{"compound": "AuCuBr6", "space_group": "P-3", "method": "LDA", "remark": "doubtful: it includes the strain energy of another functional's geometry", "ΔE_f [eV atom⁻¹]": -0.39}
{"compound": "W6S3O", "space_group": "Amm2", "method": "r²SCAN+rVV10", "electronic DOS in a window of about ±0.2 eV centered on the Fermi energy [states/eV per atom]": 0.710}
{"compound": "kyanite (Al2SiO5)", "space_group": "P-1", "method": "r²SCAN", "directionally averaged hole effective mass (harmonic mean) [mₑ]": 2.409}
{"compound": "Al₃In₂BN₆", "space_group": "No. 146", "method": "PET-OMat-S (machine-learned potential)", "ΔE_f [eV atom⁻¹]": -0.80}